Q: What does HSE06+D3 give for Bi2Y2Te3S3 (Pm)?
A: The mean distance from the Y site to its first shell of neighbours is 2.841 Å.

Task: estimate the vdW-DF3-opt1 result for LiIn3P2Te2 (P-4m2) (remark: doubtful: it includes the strain energy of another functional's geometry).
Answer: formation energy -0.38 eV/atom

Task: estimate the PBEsol+DMFT result for LaY2Co2B2C3 (I4/mmm).
Answer: largest lasting moment of a d shell in the paramagnet 0.243 μB, largest instantaneous moment of a d shell 1.331 μB and mass enhancement of the quasiparticles 1.286

Q: What does HSE06+D3 give for C4H4O2 (P2_1) (remark: doubtful)?
A: The hole mass (harmonic mean over directions) is 2.632 m_e.

Task: estimate the WC result for Nb6Cr5Ni (Immm) (uniaxially strained by -3.6% along [001]).
Answer: density of states within about 0.4 eV of the Fermi level 0.950 states/eV per atom

Q: What does rVV10 give for 3R-TaSe2 (R3m)?
A: The density of states within about 0.2 eV of the Fermi level is 0.846 states/eV per atom and the mean Fermi velocity is 2.511 10⁵ m/s.

Q: What does MACE-MPA-0 (machine-learned potential) give for SnHg3Se4 (I-42m) (uniaxially strained by +2% along [100])?
A: The volume is 33.3 Å³/atom.

Q: What does AM05 give for Bi2Sb4O8BrCl (I4/mmm)?
A: The formation energy is -1.27 eV/atom.